Simulation summary

formula; symmetry; system; theory; result
TmMoO4Cl; C2/m; (001) surface; r²SCAN; "E_ads (H2O, metal/metalloid ion site) -0.97 eV; E_ads (CO, metal/metalloid ion site) -0.44 eV; cation-site adsorption energy of CO relative to that of H2O 0.53 eV"
ZnSnBiSb; R3m; -; r2SCAN+rVV10; "shear modulus of elasticity 19 GPa; modulus of elasticity in tension 49 GPa"
Ca2CrN3; P-1; -; r²SCAN; "shear modulus of elasticity 54 GPa; modulus of elasticity in tension 140 GPa"
TaW8; P-3m1; -; r²SCAN; formation enthalpy -0.05 eV per atom